DFT results

YRuSn3(1 0 0) surface (No. 107), 7.0 Å thin film by mBEEF (remark: doubtful: the cell's symmetry or starting geometry may have kept it from a lower structure) → specific surface energy 0.91 J/m²
Sc3Rh (Pnma), (010) surface, 4.2 Å film by HSE06 hybrid DFT (remark: doubtful: it includes the strain energy of another functional's geometry) → specific surface energy 1.30 J/m²
Y3PtIn5(10-10) surface (No. 189), 6.4 Å thin film by r²SCAN+SOC (remark: doubtful: it includes the strain energy of another functional's geometry) → specific surface energy 1.09 J/m²
Ga5P2Sb3 (Imm2), (100) surface, 6.2 Å film by HSE06 hybrid DFT → specific surface energy 0.62 J/m²
Ca3Pd4Bi2(1 1 0) surface (No. 12), 8.4 Å thin film by PET-OMat-S (machine-learned potential) → specific surface energy 0.73 J/m²
TaVO5(1 0 0) surface (No. 85), 6.8 Å thin film by GGA-PBEsol → specific surface energy 0.62 J/m²
ordered HfZr0.5Ti0.5N(0 1 0) surface (No. 38), 3.7 Å thin film by HSE06 hybrid DFT (remark: doubtful: it includes the strain energy of another functional's geometry) → specific surface energy 2.43 J/m²
CaIrO3-type MgSiO3(1 1 0) surface, 5.2 Å thin film by r2SCAN meta-GGA → specific surface energy 1.09 J/m²
Ti2ZnSn(1 0 0) surface (No. 139), 4.0 Å thin film by HSE06 hybrid DFT (remark: doubtful: it includes the strain energy of another functional's geometry) → specific surface energy 1.56 J/m²
ordered Cd0.8Zn0.2Se0.2Te0.8(1 0 0) surface (No. 119), 4.5 Å thin film by optPBE-vdW (remark: doubtful: it includes the strain energy of another functional's geometry) → specific surface energy 0.29 J/m²
SrPtTeO6(11-20) surface (No. 149), 5.2 Å thin film by TM (remark: doubtful: it includes the strain energy of another functional's geometry) → specific surface energy 1.45 J/m²
Cd4SSe2Te (I-42m), (100) surface, 15.3 Å film by r2SCAN meta-GGA (remark: doubtful: the cell's symmetry or starting geometry may have kept it from a lower structure) → specific surface energy 0.71 J/m²
Mn2ZnC(11-20) surface (No. 166), 4.2 Å thin film by HISS (remark: doubtful: it includes the strain energy of another functional's geometry) → specific surface energy 1.76 J/m²
ZnNbF6 (P312), (11-20) surface, 10.0 Å film by r2SCAN meta-GGA → specific surface energy 0.83 J/m²
SrLaCu2Sb2(11-20) surface (No. 164), 4.4 Å thin film by MACE-MPA-0 (machine-learned potential) → specific surface energy 0.77 J/m²
Ni6GaAl5(0 1 0) surface (No. 65), 12.2 Å thin film by HSE06 hybrid DFT (remark: doubtful: it includes the strain energy of another functional's geometry) → specific surface energy 1.75 J/m²
PdNi4(1 0 0) surface (No. 139), 8.9 Å thin film by HSE06 hybrid DFT (remark: doubtful: it includes the strain energy of another functional's geometry) → specific surface energy 1.28 J/m²
Y5SnSe4 (I4/m), (100) surface, 18.3 Å film by GGA-PBEsol → specific surface energy 0.80 J/m²
MgCe(1 1 0) surface (No. 221), 16.0 Å thin film by GGA-PBEsol → specific surface energy 1.00 J/m²
ordered Mg0.5Zn0.5S0.75Te0.25(0 1 0) surface (No. 8), 8.0 Å thin film by PET-MAD-S 1.6 (machine-learned potential) → specific surface energy 0.41 J/m²
Ir5Rh4 (I4/mmm), (100) surface, 8.1 Å film by r²SCAN+SOC (remark: doubtful: it includes the strain energy of another functional's geometry) → specific surface energy 2.78 J/m²
Zr3GeO(1 1 0) surface (No. 63), 10.1 Å thin film by r2SCAN meta-GGA → specific surface energy 1.90 J/m²
CoPdSn2(10-10) surface (No. 164), 10.2 Å thin film by BLYP (remark: doubtful: it includes the strain energy of another functional's geometry) → specific surface energy 0.70 J/m²
Pd4AuIn (C2/m), (100) surface, 16.8 Å film by r²SCAN+SOC (remark: doubtful: it includes the strain energy of another functional's geometry) → specific surface energy 1.58 J/m²
delta-TiH2(1 1 1) surface (No. 225), 12.6 Å thin film by r2SCAN meta-GGA → specific surface energy 1.35 J/m²
Mn5Ga6(0 0 1) surface (No. 71), 11.8 Å thin film by MACE-MPA-0 (machine-learned potential) → specific surface energy 1.16 J/m²
ordered CdS0.75Se0.25(0 1 0) surface (No. 12), 9.6 Å thin film by HSE06 hybrid DFT (remark: doubtful: it includes the strain energy of another functional's geometry) → specific surface energy 0.66 J/m²
Pb2CdSnTe4(1 1 0) surface (No. 99), 12.6 Å thin film by GGA-PBEsol → specific surface energy 0.20 J/m²
Hf2IrSi2(1 0 0) surface (No. 127), 12.4 Å thin film by rev-vdW-DF2 (remark: doubtful: it includes the strain energy of another functional's geometry) → specific surface energy 2.24 J/m²
Cd5Se3Te2 (R3m), (010) surface, 4.4 Å film by HSE06 hybrid DFT → specific surface energy 0.20 J/m²
Au4CuGa(0 1 0) surface (No. 65), 10.9 Å thin film by HSE06 hybrid DFT (remark: doubtful: it includes the strain energy of another functional's geometry) → specific surface energy 0.83 J/m²
CuHg2BS4(1 0 0) surface (No. 82), 5.4 Å thin film by GGA-PBEsol → specific surface energy 0.56 J/m²